{"compound": "monoclinic ordered In0.125Al0.875N", "space_group": "Cm", "system": "Ta_Al defect, an ordered alloy, on the 4b site with 4 N neighbours at a mean 1.90 Å", "method": "r2SCAN", "d_NN(Ta–N) at q = +1 [Å]": 1.97, "off-center displacement of Ta (charge state +1) [Å]": 0.20, "d_NN(Ta–N) at q = 0 [Å]": 2.06, "off-center displacement of Ta (charge state 0) [Å]": 0.27}
{"compound": "2H-tungsten diselenide", "system": "Nb_W defect, with the pure elements as reservoirs", "method": "rev-vdW-DF2 with HSE06 band edges", "remark": "not checked against measurements", "defect formation energy E^f for a mid-gap Fermi level [eV]": -1.40, "thermodynamically stable charge state at E_F = E_VBM + E_g/2 [e]": -1}
{"compound": "amorphous In-Zn oxide (In:Zn = 1:2)", "system": "O atom (bonded to 1 In and 3 Zn; 3.40 Å from the defect) at interstitial H (charge +1; as a hydroxyl; nearest metals Zn at 2.4 Å, Zn at 2.6 Å, Zn at 2.6 Å, Zn at 2.6 Å and Zn at 2.7 Å)", "method": "HSE06 on r²SCAN geometries", "remark": "such values missed their lab check; a learned potential made the glass; the structure isn't a minimum in HSE06", "¹⁷O quadrupolar coupling constant C_Q [MHz]": -3.61}
{"compound": "Chevrel phase CaMo6S8", "system": "r2SCAN structure", "method": "LAK + Boltzmann transport with a constant mean free path", "remark": "the same calculation in r2SCAN missed its lab check", "295 K ordinary Hall coeff. (low field, B along a, − for electrons, + for holes) [×10⁻¹⁰ m³/C]": 7.64, "ordinary part of the weak-field Hall coefficient at 295 K for H//c (R_H < 0 if electron-like) [×10⁻¹⁰ m³/C]": 6.15, "ordinary R_H at 295 K (low-field limit, directional average, negative if electron-like) [×10⁻¹⁰ m³/C]": 7.14}
{"compound": "transition state for the oxidative addition reaction Ir(CH2CHCH2)(CO)3 + SiH2Cl2 → Ir(CH2CHCH2)(SiH2Cl)Cl(CO)3 in the gas phase", "system": "singlet path", "method": "ωB97X-D3(BJ)", "absolute value of the imaginary frequency [1/cm]": 164, "Hirshfeld charge of the first reactant fragment [e]": 0.07}
{"compound": "clean RuAl(110) surface", "system": "Cl atom (in AlCl2; bonded to Al) of reacted AlCl3 (split into AlCl2 (on Ru) and Cl (on Al and Ru)), coverage 1.00 per nm²", "method": "r²SCAN ΔSCF on r²SCAN+rVV10 geometries", "remark": "not checked against measurements; other products may be lower", "Cl 2p3/2 BE shift (after adding the work function of the surface without adsorbates, reference: Cl attached to Al in AlCl3 vapor) [eV]": -3.24, "initial-state Cl 2p3/2 chemical shift referenced to Al-bonded Cl in the free AlCl3 molecule, after adding the surface's pre-adsorption work function [eV]": -1.03, "Cl 2p3/2 final-state shift (screening part only) vs. Al-bonded Cl in AlCl3(g), after adding the adsorbate-free surface work function [eV]": -2.21}
{"compound": "bare, unpassivated (001) surface of the C54 polymorph of TiSi2", "system": "surface Ti atom (bonded to 7 Si, and to N and Ta of the adsorbate; 0.1 Å above the adsorbate-free surface's top heavy atom) beside reacted Ta(NtBu)(NEt2)3 (split into C12H29N3Ta (on Si and Ti) and C4H10N (on Si and Ti)), coverage 0.64 per nm²", "method": "RPBE ΔSCF on r²SCAN+rVV10 geometries", "remark": "its lab check passed, but had no case like this; the thin slab distorts; the surface is metastable, as it has a lower form; its calibration, in a metal, may not carry over; other products may be lower", "Fermi-referenced Ti 2p3/2 XPS binding energy calibrated to a single measured peak [eV]": 453.90}
{"compound": "(0001)-oriented α-Al2O3 with a hydroxylated surface (15.3 bridging OH sites/nm²)", "system": "band of the O-H stretch of hydrogen-bonded OH bonded to two Al (one mode per cell) at the reacting site before the step O-H* + MoF6 → O-MoF5* + HF, 1.4 nm² cell", "method": "r²SCAN+rVV10", "remark": "not checked against measurements", "surface-normal component of the infrared intensity per cell [km/mol]": 0.3}
{"compound": "the aqueous cleavage of the Mo-O bond of MoO2(OH)-OMoO2OH (a cluster model of MoO3) by HF with H3O⁺", "system": "3 further explicit waters, etchant at 1 mol/L, its parts already together, a path on which the metal first binds the new group", "method": "ωB97M-V/SMD//B3LYP-D4", "remark": "this method missed its lab check; includes the metal's uptake of water; the metal may hold too few waters; forms with a further bridge, which can be much lower, were left out", "ΔG of the reactant complex vs. separated reactants (25 °C) [kJ/mol]": 37.2, "G(first intermediate) − G(separated reactants) at 25 °C (intermediate with the bond intact and a new non-water group on the metal) [kJ/mol]": 3.2, "G_rel of the 2nd TS (H transfer, 25 °C, reference: reactants at infinite separation) [kJ/mol]": 6.5, "ΔG(separated reactants → Int2) at 25 °C, with the bond still intact and a new ligand other than water on the metal [kJ/mol]": 6.3, "ΔG of the product complex vs. separated reactants (25 °C) [kJ/mol]": 34.9}
{"compound": "dissociative attachment process e + CH2BrI → I⁻ + CH2Br in the gas phase", "method": "PBE0-D3(BJ)//ωB97X-D3(BJ)", "remark": "not checked against measurements", "reaction threshold energy from thermochemistry at 0 K [eV]": -0.85}
{"compound": "Σ77 (8-23)[11-2] symmetric tilt grain boundary in bcc W", "method": "r²SCAN + Landauer transport", "remark": "this method missed its lab check; may not be converged", "Sharvin-corrected specific resistance [fΩ m²]": 1.52, "mean electron reflectance [%]": 56.7, "specific Landauer conductance (per unit area) [×10¹⁵ S/m²]": 0.3722}
{"compound": "bilayer WS2 (0° twist, halfway between AbA BcB and AbA CaC)", "system": "under a vertical pressure of 4 GPa, sites lettered from the bottom, anions in capitals", "method": "LDA", "remark": "not checked against measurements", "GSFE (enthalpy) w.r.t. AbA BcB stacking [meV per unit cell]": 44.00, "interlayer spacing d (between the facing atomic planes) [Å]": 2.744}
{"compound": "the gas-phase dissociation CoMe(CO)3 → Co(CO)3 + CH3", "method": "ωB97M-V//ωB97X-D3(BJ)", "remark": "not checked against measurements; the double hybrid and the other functionals disagree; a ground state's spin is unsure", "bond dissociation energy at 0 K [eV]": 1.60}
{"compound": "Pd(111)", "method": "PBEsol", "mean d-band energy of surface-layer Pd relative to the Fermi energy [eV]": -1.79}
{"compound": "bare Mo(110) versus amorphous SiO2 with 4.1 OH per nm²", "system": "initial uptake of MoCl5 after the inhibitor N,N-dimethylaniline (100 Pa; a full layer wherever it stays), precursor at 10 Pa", "method": "transition-state theory on rev-vdW-DF2//r²SCAN+rVV10 (no better than guessing on published processes)", "remark": "this method missed its lab check on sticking probabilities; first steps on ideal surfaces, not a film's selectivity; one patch of a glass that a learned potential made; the limits are for a further step that takes 1 s or no time; the slab has a lower form; this approach missed its lab check on selectivity; uptake on Mo(110) may be too high; uptake on SiO2 may be too low", "lower limit of log10 r_uptake(Mo(110)) − log10 r_uptake(SiO2) at 400 °C": 0.8, "lower limit of log10 r_uptake(Mo(110)) − log10 r_uptake(SiO2) at 550 °C": -1.9, "log10(uptake rate on Mo(110) / uptake rate on SiO2) at 400 °C, upper limit": 2.5, "log10(uptake rate on Mo(110) / uptake rate on SiO2) at 550 °C, upper limit": 2.8}
{"compound": "AlMe3 adsorbed on Si(111), with one CH3 on each top Si atom", "system": "coverage 0.87 per nm², intact", "method": "ωB97M-V//r²SCAN+rVV10", "remark": "not checked against measurements", "adsorption energy referenced to half a gas-phase Al2Me6 dimer [eV]": -0.02}